First-principles data

r2SCAN+rVV10 with HSE06 band edges predicts that monolayer MoS2 on IrO2(110) (remark: this method failed a lab check: a barrier's change between two contacts, against spectra) has an E$_{c}$ − E$_{F}$ at the interface of 1.08 eV and an E$_{F}$ − E$_{v}$ at the interface of 0.997 eV.
r2SCAN+rVV10 gives Fm-3m Rh(111) on Fm-3m Ir(111) an interface separation energy of 5.72 J m-2, a d$_{min}$ (film–substrate) of 2.68 Å and a work function of Rh minus that of Ir of -0.425 eV.